PET-OMat-S (machine-learned potential) predicts that Na2Bi2S3Te (space group Cm) (+1.6% uniaxial strain along [100]) has an elastic strain energy of 0.817 meV/atom and a uniaxial stress (tension positive) of 0.600 GPa. PBE0@PBE gives Sn2Ge3SiN8 (space group Pm) ((001) in-plane biaxial strain of +2%) a calculated VBM–CBM gap of 3.03 eV. DFT (PBE) gives Ni2H (space group R-3m) (-1% [0001] uniaxial strain) a strain averaged over the two transverse directions of 0.309 %. r2SCAN meta-GGA predicts that AuSi2N3 (space group Cmc2_1) ((100) in-plane biaxial strain of +1.2%) has a maximum first-shell Si–neighbour separation r_max of 1.796 Å and a strain along the (100) plane normal of -0.677 %. DFT-LDA gives NaCl-type CdTe a DOS near E_F (about ±0.2 eV) of 0.445 states/eV per atom and a mean Fermi speed of 6.109 10⁵ m/s. PBE+rVV10L gives Zn6S5Se (space group P3m1) (remark: doubtful: it includes the strain energy of another functional's geometry) an E_form of -0.81 eV/atom. LAK gives MgO (space group P4_2/mnm) (+1% [001] uniaxial strain) a m_h* (harmonic average over directions) of 2.012 m_e, an elastic strain energy of 0.471 meV/atom and a uniaxial stress (tension positive) of 1.417 GPa. SCAN gives zinc-blende Sn0.5Ge0.5 a cell volume per atom of 28.8 Å³/atom. PET-OMat-S (machine-learned potential) gives RuCoGa2 (space group P4/mmm) (at 6 GPa) a cell volume per atom of 12.6 Å³/atom. PET-MAD-S 1.6 (machine-learned potential) gives SbTe3 (space group R3m) a cell volume per atom of 31.5 Å³/atom. PBE+D3 gives GaSb a cell volume per atom of 29.3 Å³/atom. DFT (PBE) predicts that In3Ga3Al2N8 (space group Cm) ((100) in-plane biaxial strain of +3%, no out-of-plane cell relaxation) has a conduction-band effective mass of 0.09 m_e. DFT (PBEsol) gives BaSrHf2O6 (space group Fm-3m) ((001) in-plane biaxial strain of -3%) a cell volume per atom of 13.5 Å³/atom. DFT (PBEsol) predicts that LiBiTi2O6 (space group R3) (+1.5% biaxial strain in the (0001) plane) has a strain along the (0001) plane normal of -0.798 %. DFT (PBE) gives Ta9Co2S6 (space group P-62m) ((0001) in-plane biaxial strain of +1.5%) a strain along the (0001) plane normal of -1.248 %. SevenNet-l3i5 (machine-learned potential) gives LaYAl2O6 (space group P4/mmm) (-1.6% uniaxial strain along [001]) a wavenumber of the lowest-lying optical phonon at the Brillouin zone centre (negative if imaginary) of -152.3 cm-1. MACE-MPA-0 (machine-learned potential) predicts that ScCu2GaO4 (space group P-3m1) has a B_0 of 131 GPa. DFT (PBE) predicts that MgAu2Al (space group P6_3/mmc) (-3% [0001] uniaxial strain) has a strain averaged over the two transverse directions of 0.659 %. AM05 predicts that W5Mo3 (space group R32) has a cell volume per atom of 15.8 Å³/atom. GFN1-xTB (tight binding) predicts that Sn2GeSi (space group P-4m2) has a cell volume per atom of 27.9 Å³/atom. Experimentally, BiFeO3 (perovskite) has a saturation moment per atom of 0.01 μB (in a saturating field, 5 K, weak ferromagnetism of canted antiferromagnet, epitaxial film, SQUID magnetometry). revPBE predicts that α-BiFeO3 (remark: not the ground state) has a magnetic moment of 0.78 μ_B/atom. MACE-MPA-0 (machine-learned potential) gives CdInAlO4 (space group Imma) an E_form of -2.06 eV/atom. r2SCAN meta-GGA predicts that NiPd (space group C2/m) has a DOS near E_F (about ±0.2 eV) of 1.103 states/eV per atom, a mean Fermi speed of 2.913 10⁵ m/s, a spin polarization near the Fermi level of -76.73 % and a max. atomic spin moment m_s of 0.932 μB. DFT (PBEsol) gives Co2Ag3Cu (space group P2/m) (under an applied pressure of 3 GPa) a DOS near E_F (about ±0.2 eV) of 0.920 states/eV per atom, a spin polarization near the Fermi level of -67.37 % and a max. atomic spin moment m_s of 1.695 μB.